compound & space group & case & method & remark & result \\
\hline
dissociation of adsorbed AlH$_{3}$Br into adsorbed AlH$_{3}$ and an adsorbed Br atom on Al-terminated γ-TiAl(110) & - & - & harmonic transition-state theory on rev-vdW-DF2 & this method missed its lab check on barriers; a bond is so stretched that an adsorbate may be little more than its pieces & log10 of the forward rate constant in s⁻¹ at 200 °C 6.8; log10 of the forward rate constant in s⁻¹ at 300 °C 7.9; log10 of the forward rate constant in s⁻¹ at 400 °C 8.7 \\
SiC & F-43m & carbon recoil atom, 184-atom simulation box at 0 K, individual trajectory at recoil energy 20.6 eV, 4 bonded Si neighbours, impulse along [0.17 -1 0.01] at 48° to the direction towards one of them, C atom 4.3 Å forward along the recoil axis and 0.7 Å off it & PBEsol on r2SCAN geometries & not checked against measurements & maximum potential energy along the trajectory relative to the perfect crystal 16.57 eV \\
rocksalt TaC & Fm-3m & substitutional Ga impurity at the Ta site & PBEsol & not checked against measurements & triply degenerate eigenvalue of the elastic dipole tensor (> 0 for dilatation of the crystal) -1.4 eV \\
atomic Cl adsorbed on hydroxylated tetragonal SrTiO3(001), SrO-ended, with 3.3 OH that bridge two Sr and 3.3 lattice OH per nm² & - & coverage of 0.83 nm⁻² & rev-vdW-DF2//r2SCAN+rVV10 & not checked against measurements; the real surface's reconstruction is left out; the surface is metastable, as it has a lower form; a bond of the surface opens & adsorption energy E$_{ads}$ (negative = exothermic) -1.80 eV; adsorption energy relative to ½ Cl$_{2}$ -0.38 eV \\
amorphous Al$_{2}$O$_{3}$ with 7.2 OH per 100 Å² of surface & - & reaction O-[C3H9Si]* + Hf(NMe2)4 → O-Hf(NMe2)3* + [C3H9Si]NMe2 (Hf(NMe2)4 = tetrakis(dimethylamido)hafnium) at a full inhibitor layer of (dimethylamino)trimethylsilane (bound by SiMe3(NMe2) + H* → SiC3H9* + C2H7N; 2.7 per nm²), slab cell with a surface area of 1.11 nm² & optB88-vdW//r2SCAN+rVV10 & not checked against measurements; from a constrained structure, not a true saddle; one patch of a glass that a learned potential made; the slab has a lower form; the true top may be higher & apparent barrier (transition state vs. separated reactants) 1.21 eV; ΔE‡ (from the adsorbed state) 2.28 eV \\
SiCl$_{4}$ adsorbed on bare wurtzite-phase ZnO(10-10) & - & adsorbed as the whole molecule, 0.75 per square nanometre & RPBE-D3//r2SCAN+rVV10 & not checked against measurements; at best metastable, as a reacted form is lower in r2SCAN+rVV10 & adsorption energy E$_{ads}$ (negative = exothermic) -0.52 eV \\
gaseous Hf(NEt2)2⁺ & - & doublet, rearranged, cation of: bis(diethylamido)hafnium & ωB97X-D3(BJ) & - & smallest Hf–N separation 1.968 Å \\
(0001) surface of β-Si$_{3}$N$_{4}$ bearing 6.0 NH$_{2}$ and 6.0 NH per square nanometer & - & band of the bend of NH bonded to two Si (the lower in wavenumber of 2 such; one mode per cell) at the reacting site before the step N-H* + SiMe2(NMe2)2 → N-SiMe(NMe2)2* + CH4, A$_{cell}$ = 1.5 nm² & r2SCAN+rVV10 & such values missed their lab check in r2SCAN+rVV10; less sure, as it couples to atoms that were held & band position (harmonic approximation) 772 cm^-1 \\